Simulation summary

We ran r2SCAN+rVV10 on rev-vdW-DF2 geometries on an ordered monolayer of the amine C8H19N (R-NH2 → RNH2*, R = octyl) on Cu(100) (clean surface) (surface density 3.94 molecules per nm², 1 in each cell) (remark: this kind of calculation missed its lab check; such changes were mostly too negative) and found that its work function shift ΔΦ on coating is -2.44 eV.